Calculated properties

We ran r2SCAN+rVV10 on rhombohedrally stacked bilayer MoSi2N4 (AbBcBbA–BcCaCcB) (sites lettered from the bottom, anions in capitals) and found that its spacing of the atomic planes bounding the van der Waals gap is 2.996 Å, its rigid-layer shear mode frequency is 18.4 1/cm and its ω_LBM (rigid layers) is 33.7 1/cm. When the γ-line for a rigid shift of 1/2[1-10] on the (111) plane of TiC (Fm-3m, No. 225) is calculated with LDA on r2SCAN geometries (remark: not checked against measurements), the unstable stacking fault energy γ_usf with relaxation only normal to the slip plane is 4160 mJ/m². We ran binary-encounter-Bethe (BEB) theory on Hartree-Fock orbitals with an ωB97M-V threshold on gaseous TaCl3(OEt) (name: trichloro(ethoxo)tantalum) (remark: not checked against measurements; Hartree-Fock's electronic state may differ from DFT's) and found that its total ionisation cross section σ_ion for 50 eV electrons is 18.0 Å², its total ionisation cross section σ_ion for 70 eV electrons is 19.3 Å², its total ionisation cross section σ_ion for 100 eV electrons is 18.9 Å², its total ionisation cross section σ_ion for 200 eV electrons is 15.1 Å², its total ionisation cross section σ_ion for 500 eV electrons is 8.86 Å² and its total ionisation cross section σ_ion for 1000 eV electrons is 5.38 Å². When Mo(CO)6 adsorbed on a full inhibitor layer of bis(dimethylamino)dimethylsilane (bound by SiMe2(NMe2)2 → SiC6H17N2* + ½ H2; 2.0 per nm²) on clean molybdenum (110) surface (1.54 nm² cell) is calculated with transition-state theory on optB88-vdW//r2SCAN+rVV10 (remark: not checked against measurements; with estimated vibrations), the Arrhenius activation energy of molecular desorption at 250 °C is 0.55 eV, the base-10 logarithm of the rate constant for desorption of the intact molecule in s⁻¹ at 150 °C is 9.9, the base-10 logarithm of the rate constant for desorption of the intact molecule in s⁻¹ at 250 °C is 11.1 and the base-10 logarithm of the rate constant for desorption of the intact molecule in s⁻¹ at 350 °C is 12.0. When the gas-phase ligand exchange Pt(MeCp)(CH3)3 + Si2H6 → PtH(MeCp)(CH3)2 + CH3SiH2SiH3 is calculated with PBE0-D3(BJ)//ωB97X-D3(BJ) (remark: not checked against measurements), the ΔrH(298 K) is -55.0 kJ mol⁻¹. We ran r2SCAN-D4//ωB97X-D3(BJ) on the gas-phase dissociative ionization e⁻ + Ru(EtCp)Et(CO) → Ru(EtCp)Et⁺ + CO + 2 e⁻ (remark: not checked against measurements) and found that its thermochemical threshold at 0 K is 8.82 eV. When the gas-phase reaction TaF4(NCO)⁻ → TaF3(NCO)⁻ + F is calculated with ωB97M-V//ωB97X-D3(BJ) (remark: not checked against measurements), the dissociation energy D_0 is 5.39 eV. When LuAuGe (P6_3mc, No. 186) (r2SCAN structure) is calculated with DFT-PBEsol, the ρ₀λ product along a (constant mean free path approximation) is 72.3 ×10⁻¹⁶ Ω m², the c-axis ρ₀λ figure of merit in the constant-mean-free-path approximation is 130 ×10⁻¹⁶ Ω m² and the ρλ (constant λ, from direction-averaged σ) is 84.9 ×10⁻¹⁶ Ω m². When an In atom (bonded to 5 O; to 6 O without the defect; 2.24 Å from the defect) at an O vacancy (charge 0; the missing O was bonded to 3 In and 1 Ga; nearest metals In at 1.8 Å, In at 2.0 Å, In at 2.2 Å, Ga at 2.4 Å and Ga at 3.3 Å) in InGaZnO4 with an amorphous structure is calculated with HSE06 on r2SCAN geometries (remark: such values missed their lab check, which had only other elements; a learned potential made the glass), the ¹¹⁵In NQCC (C_Q) is 111 MHz. When an O atom (of a hydroxyl; neighbours Ga at 1.96 Å (which has 4 O), Zn at 1.99 Å (4 O), Zn at 2.14 Å (4 O); H at 1.017 Å; 1.02 Å from the defect) at interstitial H (charge -1; as a hydroxyl; nearest metals Ga at 2.4 Å, Zn at 2.5 Å, Zn at 2.5 Å, Zn at 2.7 Å and Ga at 2.7 Å) in amorphous 1:3:2 indium-gallium-zinc oxide is calculated with LAK on r2SCAN geometries (remark: such values missed their lab check; a learned potential made the glass; metals trap two of the electrons, and in HSE06 such forms are almost never as stable as charge +1; includes a lasting rearrangement of the glass; the sign means little, as η is near 1), the oxygen-17 quadrupolar coupling C_Q is -3.64 MHz and the quadrupolar asymmetry is 0.93. We ran DFT-r2SCAN on a suspended (001)-oriented film, 0.78 nm in thickness, of MoSi2 (I4/mmm, No. 139) (6 atomic layers, both faces Si-terminated and cut 1.29 Å above the next Mo layer, with 9.7 O atoms/nm² adsorbed in an ordered layer on the top face) (remark: partly reconstructed from the ideal cut) and found that its relaxed interlayer distance between layers 1 and 2 from the top is 1.759 Å, its relaxed interlayer distance between layers 2 and 3 from the top is 1.192 Å and its relaxed interlayer distance between layers 3 and 4 from the top is 1.337 Å. When the reaction CNH* → NH* + C* on Al-terminated Al3Ti(110) is calculated with harmonic transition-state theory on optB88-vdW//rev-vdW-DF2 (remark: the same calculation in rev-vdW-DF2 missed its lab check on barriers), the log10(k1/s⁻¹), forward step, T = 200 °C is 8.6, the log10(k1/s⁻¹), forward step, T = 300 °C is 9.4, the log10(k1/s⁻¹), forward step, T = 400 °C is 9.9 and the log10 kb (s⁻¹ per site, unit coverages) at 300 °C is 0.2. When the phase change Os3(CO)12 (solid) → Os3(CO)12 (gas) (molecular crystal, space group P21/c, 4 formula units per primitive cell) is calculated with rev-vdW-DF2 (remark: this method missed its lab check on differences between like compounds; this functional's sublimation energies depend on the pseudopotentials), the vibrationless sublimation energy Δ_subE at 0 K is 118.2 kJ mol⁻¹, the enthalpy change on sublimation at 298 K is 112.5 kJ mol⁻¹, the energy required to separate the crystal into isolated molecules frozen at their crystal geometry is 126.8 kJ mol⁻¹ and the energy change upon gas-phase geometry optimization of a molecule extracted from the crystal is -8.6 kJ mol⁻¹. When the gas-phase ion-pair formation e⁻ + TiMeF → TiMe⁺ + F⁻ + e⁻ is calculated with B2GP-PLYP-D3(BJ)//ωB97X-D3(BJ) (remark: not checked against measurements), the thermochemical threshold at 0 K is 9.38 eV. We ran B2GP-PLYP-D3(BJ)//ωB97X-D3(BJ) on the reaction MoOBr3(g) → MoBr3(g) + O(g) (remark: not checked against measurements) and found that its bond dissociation energy at 0 K is 6.44 eV. When the reaction Si-O + H2O → Si-OH + H-O of one molecule with one Si-O bond in carbon-doped oxide (SiCOH) with two CH3 for every three Si (amorphous Si27C18O45H54 model) (at one 1.63 Å bond picked for a low transition state, with the attacked Si bonded to 4 O, and the leaving O to 2 Si at an angle of 126° to the bond, before the molecule comes) is calculated with r2SCAN+rVV10 (remark: the glass is a bond-switching model), the net Bader charge of the silicon atom under attack is 3.26 e and the atoms-in-molecules (AIM) net charge of the leaving oxygen is -1.64 e. We ran ωB97M-V//ωB97X-D3(BJ) on the gas-phase ion-pair formation e⁻ + SiEt2Cl2 → SiEt2Cl⁺ + Cl⁻ + e⁻ (remark: not checked against measurements) and found that its thermochemical threshold at 0 K is 7.86 eV. We ran harmonic transition-state theory on r2SCAN+rVV10//rev-vdW-DF2 on the cleavage of adsorbed TiI3 into adsorbed TiI2 and one I adatom on the Si-terminated (021) face of TiSi2 in the C49 structure (lattice constants ordered a < c < b) (remark: the same calculation in rev-vdW-DF2 missed its lab check on barriers) and found that its log10(k1/s⁻¹), forward step, T = 200 °C is 9.4, its log10(k1/s⁻¹), forward step, T = 300 °C is 10.0, its log10(k1/s⁻¹), forward step, T = 400 °C is 10.3 and its log10 kb (s⁻¹ per site, unit coverages) at 300 °C is 5.7. When the gas-phase dissociation InH3(SMe2) → InH2(SMe2) + H is calculated with CCSD(T)//ωB97X-D3(BJ) (remark: not checked against measurements), the bond dissociation energy at 0 K is 3.13 eV. We ran transition-state theory on HSE06-D3(BJ)//r2SCAN+rVV10 on the reaction tBuCOOH → O2CtBu* + H* (by O-H scission, opening one of the surface's Si-N bonds; tBuCOOH = pivalic acid) on amorphous Si3N4 with 4.3 NH2 and 4.3 NH per nm² (1.16 nm² cell, gas at 10 Pa) (remark: r2SCAN+rVV10 missed its lab check on sticking probabilities; its edge-sharing tetrahedra may be unusually reactive; one patch of a glass that a learned potential made; the slab has a lower form) and found that its Arrhenius activation energy of the surface reaction starting from the adsorbed state at 250 °C is 0.51 eV, its log10 of the first-order rate constant for reaction of the adsorbed species, in s⁻¹, at 250 °C is 7.4, its log10 kr (reverse reaction, kr in s⁻¹) at 250 °C is 5.4 and its log10(r_fwd / s⁻¹) per site at 250 °C, reverse reaction neglected is 3.7. When an interstitial C atom (C_{i}) in β-Ga2O3 (C2/m, No. 12) (in its lowest form at each charge) is calculated with DD-r2SCAN (remark: not checked against measurements), the lowest eigenvalue of the elastic dipole tensor in charge state 0 (positive for lattice expansion) is 9.7 eV, the median of the three elastic dipole tensor eigenvalues for the defect with charge 0 (positive when the crystal tends to expand) is 14.3 eV and the maximum eigenvalue of the elastic dipole tensor Pij for q = 0 (positive = expansive) is 24.9 eV. When the antiphase boundary on (110) in ZnS (F-43m) (after sliding sideways from the ideal structure, with 2×10²⁰ free holes per cm³) is calculated with HSE06 on r2SCAN geometries (remark: not checked against measurements; the cell has little or no gap), the planar fault energy is 2436 mJ/m². When the aqueous cleavage of the Si-N bond of Si(OH)3-NHSiF3 (a cluster model of silicon nitride) by HF with H3O⁺ (3 further explicit waters, etchant at 1 mol/L, its parts already together, associative path) is calculated with r2SCAN-D4/SMD//B3LYP-D4 (remark: this method missed its lab check; the change with temperature is unreliable; ωB97M-V's Si-N barriers are far below those from measured etch rates), the lg(k/s⁻¹) per bond from Eyring theory at 80 °C and c(preassociated etchant) = 1 mol/L is 3.7. When Ta–O bond scission in TaO(OH)2-OTaO(OH)2, a molecular model of Ta2O5, via acidic hydrolysis with H3O⁺ in water (4 further explicit waters, etchant at 1 mol/L, hydrolysis) is calculated with ωB97M-V/SMD//B3LYP-D4 (remark: this method missed its lab check; the change with temperature is unreliable; the metal has fewer neighbors than in many solids, so may react far more easily than its film; the metal may hold too few waters; ωB97M-V's barriers on metals are below measured ones; forms with a further bridge, which can be much lower, were left out), the largest free energy barrier at 80 °C measured from the reactants or any preceding minimum is 71.4 kJ mol⁻¹, the common logarithm of the transition-state theory (TST) rate per bond per second in 1 molar etchant at 80 °C is 2.3, the largest free energy barrier at 160 °C measured from the reactants or any preceding minimum is 72.3 kJ mol⁻¹ and the common logarithm of the transition-state theory (TST) rate per bond per second in 1 molar etchant at 160 °C is 4.2. When a wurtzite-phase Zn0.67Mg0.33O(0001) layer between two aluminum (111) contacts held at the same potential (8 cation planes thick, ordered alloy with zigzag chains of the rarer cation, fcc Al strained to fit the film, single domain) is calculated with PBEsol on r2SCAN+rVV10 geometries (remark: not checked against measurements; an electrode reconstructed; an interface reacted; carriers spilled into the film in r2SCAN+rVV10, so barriers and fields reflect a pinned band edge, not the interface), the normal component of the electric field within the film (negative if directed against the polarisation) is -0.3 MV/cm. When the reaction cyclo[CH(Si)CHCHCHCH]* → (Cp)* + Si* on Si-terminated PtSi(011) (axes b < a < c) is calculated with harmonic transition-state theory on optB88-vdW//rev-vdW-DF2 (remark: the same calculation in rev-vdW-DF2 missed its lab check on barriers), the log10(k1/s⁻¹), forward step, T = 200 °C is 7.1, the log10(k1/s⁻¹), forward step, T = 300 °C is 8.3, the log10(k1/s⁻¹), forward step, T = 400 °C is 9.2 and the log10 kb (s⁻¹ per site, unit coverages) at 300 °C is 10.4. When EtI adsorbed on Ru(0001), with a full layer of H in fcc hollows (coverage 0.99 per nm², intact) is calculated with r2SCAN+rVV10, the total Bader charge summed over the adsorbate atoms, net of nuclear charge is 0.03 e and the change in surface work function due to the adsorbate is -0.21 eV. We ran DFT-HSE06 on a Sb-vacancy complex (VSi–SbSi) in c-Si (in the lowest form on its migration path) (remark: a rival form or path lies close; the same calculation in r2SCAN missed its lab check) and found that its relaxation volume in charge state -1 with the Fermi level at the valence band maximum is -12.0 Å3 and its relaxation volume at charge -1, Fermi level at the bottom of the conduction band is -9.2 Å3. When the reaction Ni(cyclo[CCHCHCHCH])(NO)* → Ni(NO)* + cyclo[CCHCHCHCH]* on Si-terminated NiSi2(111) is calculated with optB88-vdW//rev-vdW-DF2 (remark: the same calculation in rev-vdW-DF2 missed its lab check), the ETS − EIS, with the adsorbed reactant as initial state is 1.51 eV. When solid Lu(C5H5)3 (molecular crystal, space group P212121, 4 formula units per primitive cell, hypothetical packing copied from the Yb analogue) is calculated with rev-vdW-DF2 (remark: this method missed its lab check on differences between like compounds; probably too high, as the crystal has no thermal expansion or disorder), the entropy change from crystal to vapour at 298 K and a pressure of 1 bar is 204 J/(mol K). We ran r2SCAN+rVV10//rev-vdW-DF2 on the bond scission of adsorbed CH2C(C)NCHC that gives CHC(C)NCHC* and H* on nickel (111) (remark: the same calculation in rev-vdW-DF2 missed its lab check) and found that its ETS − EIS, with the adsorbed reactant as initial state is 0.73 eV. We ran RPBE on rescaled rev-vdW-DF2 geometries on Cl_Sc in Al3Sc(111) (Al/Sc-terminated, site depth 0.2 Å) (Cl relaxes off the site) (remark: the same calculation in rev-vdW-DF2 missed its lab check on pure metals) and found that its E_sub (Cl from HCl(g) − ½H2(g), Sc to Sc(s)) is 1.08 eV and its energy of segregation from the corresponding site 4.9 Å deep to this site (negative if favorable) is -3.46 eV.